Simulation summary

## α-cristobalite SiO2(101) with a single-silanol density of 4.9 nm⁻², reaction O-Si(OH)(OEt)2* + H2O → O-Si(OH)2(OEt)* + EtOH (co-reactant's ligand exchange; following O-H* + Si(OEt)4 → O-Si(OEt)3* + EtOH and then O-Si(OEt)3* + H2O → O-Si(OH)(OEt)2* + EtOH; the grafted Si is bonded to one O of the surface), 1.63 nm² cell
r2SCAN+rVV10 results
length of the new Si-O bond in the product: 1.63 Å
length of the new H-O bond in the product: 0.98 Å

## rutile GeO2 (P42/mnm), Ir on Ge's site
DD-RSH-CAM results
remark: spin-orbit coupling matters here, and is left out; less sure for a partly filled d or f shell; a charge may not be stable; the host's gap may be too wide
transition level above valence band (+3/+2): 0.24 eV
transition level below conduction band (+3/+2): 4.96 eV
transition level above valence band (+2/+1): 0.41 eV
transition level below conduction band (+2/+1): 4.78 eV

## gaseous NbCl5(py), name: pentachloro(pyridine)niobium
binary-encounter-Bethe (BEB) theory on Hartree-Fock orbitals with an ωB97M-V threshold results
remark: not checked against measurements
electron-impact ionization rate coefficient (Maxwellian electrons, kT = 2 eV): 4.5e-16 m³/s
electron-impact ionization rate coefficient (Maxwellian electrons, kT = 3 eV): 4.5e-15 m³/s
electron-impact ionization rate coefficient (Maxwellian electrons, kT = 5 eV): 3.4e-14 m³/s
electron-impact ionization rate coefficient (Maxwellian electrons, kT = 10 eV): 1.9e-13 m³/s

## AlH3(N(CH3)3) adsorbed on Rh(111) precovered with 2.5 Me-amd per nm², 1.57 nm² cell, Me-amd: N,N'-dimethylacetamidinate
RPBE//rev-vdW-DF2 results
remark: the same calculation in rev-vdW-DF2 missed its lab check on clean surfaces; it may split as it lands; the clean surface's cell may differ in width
change in adsorption energy from the clean surface (positive if weaker): 1.84 eV

## two layers of pseudomorphic Cu on Pt(111)
r2SCAN+rVV10 results
remark: the slab's magnetism may be an artefact; the added element's arrangement is assumed
work function: 4.47 eV

## a-Al2O3/a-InGaZn4O7 stack, Al atom (bonded to 4 O at 1.82 to 2.09 Å and 1 Zn at 2.77 Å; 1.9 Å from the defect's centre; 0.1 Å into the amorphous InGaZn4O7 from the interface) at an O vacancy (charge 0; 0.1 Å into the amorphous Al2O3 from the interface) in a stack
HSE06 ΔSCF results
remark: atoms' shifts narrowly missed their lab check; one small model of the interface; includes a wider rearrangement of the stack; the frozen core made Al's shifts 12% off in test molecules
core-level Al 2p binding-energy shift (relative to the same atom without the defect): -0.50 eV

## splitting of surface-bound SiCl4 into adsorbed SiCl3 and one chlorine adatom on the silicon-terminated (112) face of tetragonal MoSi2 precovered with 5.6 iodine atoms per square nanometer, 1.24 nm² cell
RPBE//rev-vdW-DF2 results
remark: the barrier may be too high, as the path starts above the reactants' lowest state; the surface itself rearranges; the layer rearranges into a higher form than its reference, and a lower one may exist; the search may have missed a lower arrangement of the layer
energy of the transition state relative to the gas-phase reactant: 3.91 eV

## inward diffusion of O at the Si-terminated TaSi2(10-12) surface, the most weakly bound atom of an adsorbed layer of 9.8 O atoms/nm² (10 per cell), with the others left on the surface, from its most stable site on the surface to that up to 2.15 Å deep
BEEF-vdW on rescaled rev-vdW-DF2 geometries results
remark: not checked against measurements; metastable, as a structure with one of the layer's atoms under the surface lies lower; a whole plane shifted sideways, so it may depend on the slab's size
overall barrier (without zero-point energy): 2.21 eV

## bare AlN(10-10), surface Al atom (bonded to 3 N, and to N of the adsorbate; 0.1 Å below the adsorbate-free surface's top heavy atom; one of 2 alike) beside intact adsorbed N2H4, coverage 1.08 per nm²
r2SCAN+rVV10 results
shortest bond length Al-N: 1.79 Å
longest bond length Al-N: 1.89 Å
bond length Al-N (to the adsorbate): 2.08 Å

## InP (indium phosphide), N incorporated on the P sublattice adjacent to Be incorporated on the In sublattice (N_P–Be_In), charge +2, Cs symmetry, local vibrational mode: the highest of 9 found about its light atoms, shared by the defect's Be and N
HSE06 at r2SCAN's lattice results
harmonic wavenumber (64-site cell, one k-point): 1127 cm-1

## Si0.5Ge0.5(100)-(2×1), with one Cl on each dimer atom, etch step (*Si)SiCl3 → *SiCl + SiCl2(g) (SiCl2 leaving; once the site has reacted with 2 Cl2), at the Si that starts bonded to Cl at 2.05, Cl at 2.05, Cl at 2.06 and Si at 2.46 Å, whose 2.06 Å bond breaks, whose 2.46 Å bond breaks, 1.22 nm² cell
r2SCAN+rVV10 results
remark: not checked against measurements; includes the strain of a crowded layer; may include the relief of strain in an etched pit; one random arrangement of the alloy
reaction energy (to the adsorbed products, before desorption): 0.72 eV

## In-Ga-Zn oxide (amorphous, 1:2:1 metal atomic ratio), Zn atom (bonded to 4 O at 1.92 to 2.09 Å), defect-free, quenched sample 7
LAK on r2SCAN geometries results
remark: such values missed their lab check; a learned potential made the glass
quadrupole coupling C_Q of ⁶⁷Zn: -22.7 MHz

## a-InGaZnO4 obtained at a quenching rate of 270 K ps⁻¹, O atom (neighbours Ga at 1.78 Å (which has 4 O), Zn at 1.89 Å (4 O), Zn at 1.96 Å (6 O); 3.32 Å from the defect) at an O vacancy (charge +2; the missing O was bonded to 1 Ga and 2 Zn; nearest metals Ga at 2.0 Å, Ga at 3.0 Å, Zn at 3.0 Å, Zn at 3.0 Å and Ga at 3.1 Å)
r2SCAN with a full core hole results
remark: such values missed their lab check; a learned potential made the glass; includes a lasting rearrangement of the glass
shift of the onset of the O K-edge absorption (relative to the same atom without the defect): -0.06 eV
shift of the centroid of the O K-edge absorption (relative to the same atom without the defect): 0.18 eV

## Ga on Si's site near the interface of Si3N4 on the polar faces of GaN, 5.6 Å into the amorphous Si3N4 from interface 1, the Ga face, (0001), of GaN against Si3N4, at a site bonded to 4 N
r²SCAN results
remark: one site in one model; shallow levels aren't counted; includes a wider rearrangement of the stack; its depth differs with its charge
stable charge with the Fermi level at the VBM of GaN: 1 e
stable charge with the Fermi level at the CBM of GaN: -1 e

## GaN (gallium nitride), F in an interstitial position adjacent to P incorporated on the N sublattice (F_i–P_N), charge +3, C1 symmetry, atom: the defect's F, with 3 Ga as neighbours
r²SCAN results
remark: the structure may be metastable in r2SCAN
on-site force constant (stiffest axis, with all other atoms held): 13.6 eV/Å²
on-site force constant (middle axis, with all other atoms held): 4.25 eV/Å²
on-site force constant (softest axis, with all other atoms held): 3.37 eV/Å²

## W substituting for Sc at the Σ5 (310)[001] symmetric tilt grain boundary in L12 Al3Sc, 0.95 solute atoms per nm²
LAK + Landauer transport results
remark: the same calculation in r2SCAN missed its lab check on pure metals' clean boundaries; may not be converged
specific resistance added to the clean boundary's: 0.1 fΩ m²
specific resistance: 1.91 fΩ m²
mean electron reflection probability: 52.4 %
Landauer conductance per area: 0.2750 ×10¹⁵ S/m²